Compound, Symmetry, Theory, Result
ordered AlSb0.25P0.25As0.5, Pm, PBEsol, average distance d_avg from P to the 4 nearest atoms 2.407 Å; average distance d_avg from Sb to the 4 nearest atoms 2.619 Å
In4Ga2As5P, Cm, r2SCAN, average distance d_avg from P to the 4 nearest atoms 2.499 Å; average distance d_avg from As to the 4 nearest atoms 2.582 Å
In3Al3Sb3PAs2, Cm, PBEsol, average distance d_avg from P to the 4 nearest atoms 2.484 Å; average distance d_avg from Sb to the 4 nearest atoms 2.724 Å
CdAsP, I212121, PBEsol, average distance d_avg from P to the 4 nearest atoms 2.459 Å
In2AsP, Cm, PBE, average distance d_avg from P to the 4 nearest atoms 2.595 Å; average distance d_avg from As to the 4 nearest atoms 2.653 Å
ordered AlSb0.4P0.4As0.2, C2, PBE, average distance d_avg from P to the 4 nearest atoms 2.410 Å; average distance d_avg from Sb to the 4 nearest atoms 2.665 Å
In5GaSbPAs4, Pm, PBE, average distance d_avg from P to the 4 nearest atoms 2.588 Å; average distance d_avg from Sb to the 4 nearest atoms 2.801 Å
InGa2Al3As5P, Cm, PBEsol, average distance d_avg from P to the 4 nearest atoms 2.410 Å; average distance d_avg from As to the 4 nearest atoms 2.481 Å
ordered In0.25Al0.75As0.5P0.5, C2, PBEsol, average distance d_avg from P to the 4 nearest atoms 2.418 Å; average distance d_avg from As to the 4 nearest atoms 2.493 Å
In3Al2As4P, Imm2, PBE, average distance d_avg from P to the 4 nearest atoms 2.574 Å
In2Ga6As6BiP, Imm2, PBEsol, average distance d_avg from P to the 4 nearest atoms 2.457 Å
ordered In0.5Ga0.25Al0.25As0.25P0.75, Pmm2, PBE, average distance d_avg from P to the 4 nearest atoms 2.492 Å
Ca2Be4As3P, Cm, PBE, average distance d_avg from P to the 4 nearest atoms 2.260 Å; average distance d_avg from As to the 4 nearest atoms 2.327 Å
Ga4P2NAs, Pm, PBE, average distance d_avg from P to the 4 nearest atoms 2.374 Å; average distance d_avg from N to the 4 nearest atoms 2.082 Å
Ga3Al3Sb5P, Cm, PBEsol, average distance d_avg from P to the 4 nearest atoms 2.435 Å; average distance d_avg from Sb to the 4 nearest atoms 2.648 Å
ordered In0.5Ga0.25Al0.25As0.5P0.5, Pmm2, PBE, average distance d_avg from P to the 4 nearest atoms 2.502 Å
In2Ga4AsP5, Cm, r2SCAN, average distance d_avg from P to the 4 nearest atoms 2.430 Å; average distance d_avg from As to the 4 nearest atoms 2.507 Å
Al6AsP5, Cm, PBEsol, average distance d_avg from P to the 4 nearest atoms 2.373 Å; average distance d_avg from As to the 4 nearest atoms 2.440 Å
ordered In0.25Ga0.25Al0.5P, Pm, PBE, average distance d_avg from P to the 4 nearest atoms 2.434 Å
ordered In0.5Ga0.5Sb0.5P0.5, I2_12_12_1, PBEsol, average distance d_avg from P to the 4 nearest atoms 2.470 Å
Ga4Al2P3N3, C222, r2SCAN, average distance d_avg from P to the 4 nearest atoms 2.319 Å
ordered Ga0.8Al0.2P0.8Sb0.2, Cm, PBEsol, average distance d_avg from P to the 4 nearest atoms 2.375 Å
Zn4Sn4SbP7, P1, r2SCAN, average distance d_avg from P to the 4 nearest atoms 2.463 Å
ordered AlAs0.25P0.5Sb0.25, Amm2, PBE, average distance d_avg from P to the 4 nearest atoms 2.427 Å
Ga4PNAs2, Pm, PBE, average distance d_avg from P to the 4 nearest atoms 2.390 Å; average distance d_avg from N to the 4 nearest atoms 2.136 Å
Al3As2P, Cc, PBEsol, average distance d_avg from P to the 4 nearest atoms 2.379 Å; average distance d_avg from As to the 4 nearest atoms 2.454 Å
ordered InAs0.25Sb0.25P0.5, Amm2, PBE, average distance d_avg from P to the 4 nearest atoms 2.622 Å
ordered Ga0.5Al0.5As0.25P0.75, Fmm2, r2SCAN, average distance d_avg from P to the 4 nearest atoms 2.373 Å
Ga2Al4P3Sb3, Pm, PBEsol, average distance d_avg from P to the 4 nearest atoms 2.427 Å
Al5InP6, Cm, PBEsol, average distance d_avg from P to the 4 nearest atoms 2.398 Å
Eu3Zn6As4P2, C2/m, PBEsol, average distance d_avg from P to the 4 nearest atoms 2.439 Å; average distance d_avg from As to the 4 nearest atoms 2.522 Å